Task: estimate the optB88-vdW result for CHgN2 (P2_1/c, No. 14).
Answer: hole eff. mass (directional harmonic avg.) 1.091 m_e

Q: What does r²SCAN give for CuScTi (Cmmm, No. 65) (remark: doubtful)?
A: The volume is 17.3 A^3/atom.

Q: What does rMS-RPBEl give for Mn2O6TiZn (R3, No. 146)?
A: The maximum atom-resolved spin moment is 4.392 Bohr magnetons.

Task: estimate the LDA result for CSe2 (Pa-3, No. 205) (at 1 GPa).
Answer: computed direct band gap 1.941 eV